Simulation summary

Q: What does HSE06 give for BaAlCuS3 in Cmcm?
A: The calculated E_gap is 1.74 eV.